* methylated amorphous SiO$_{2}$ as a model for SiOCH, with 2.8 Si–CH$_{3}$ nm⁻² and 1.4 OH nm⁻², RuO4 adsorbed on a full inhibitor layer of acetic acid (bound by AcOH + OH* → C2H3O2* + H2O; 0.7 per nm²), 1.45 nm² cell: transition-state theory on rev-vdW-DF2//r2SCAN+rVV10 (remark: not checked against measurements; one patch of a glass that a learned potential made; the slab may have a lower form; with estimated vibrations) E$_{a}$(molecular desorption, 250 °C) in the Arrhenius rate law 0.35 eV, log10 k$_{des}$ (k$_{des}$ in s⁻¹) for desorption of the intact molecule at 150 °C 11.3, log10 k$_{des}$ (k$_{des}$ in s⁻¹) for desorption of the intact molecule at 250 °C 12.1, log10 k$_{des}$ (k$_{des}$ in s⁻¹) for desorption of the intact molecule at 350 °C 12.6